Computed values

Q: What does a mean-field microkinetic model on r²SCAN+rVV10//rev-vdW-DF2 (worse than guessing on published processes) give for thermal atomic layer deposition of iridium on the Ir(111) surface from IrCp(C2H4)2 followed by (CH3)2NNH2 (doses: 10 Pa for 2 s then 100 Pa for 10 s, with 5 s purges) (remark: this model missed its lab check; the model has no sink for the precursor's carbon, so any that stays limits growth; no growth of Ir, with solid C favoured; that may be false, as this functional puts deposition too far uphill; not yet steady)?
A: The net Ir growth per cycle (200 °C) is 0.0061 atoms/nm².